DFT results

the reaction Ir(EtCp)(CO)2* → Ir(cyclo[C(CHCH3)CHCHCHCH])(CO)2* + H* on Ir(111) precovered with 5.6 NH per nm² (cell cross-section 1.61 nm^2) was studied in optB88-vdW//rev-vdW-DF2 (remark: the same calculation in rev-vdW-DF2 missed its lab check on clean surfaces' barriers; the layer has a lower arrangement that the search missed; the layer rearranges into a higher form than its reference, and a lower one may exist; the search may have missed a lower arrangement of the layer), where its transition-state energy referenced to the vapor-phase reactant equals -1.89 eV and its TS energy shift, covered minus clean surface, gas-referenced equals 1.10 eV.
Within RPBE//rev-vdW-DF2, the surface step Co(CH2CHCH2)(CO)3(ads) → Co(CO)3(ads) + CH2CHCH2(ads) on Co/Si-terminated CoSi(100) with a preadsorbed I coverage of 5.1 nm⁻² (cell cross-section 1.56 nm^2) (remark: any barrier to entering the layer is left out) is found to have a transition-state energy referenced to the vapor-phase reactant of 2.98 eV.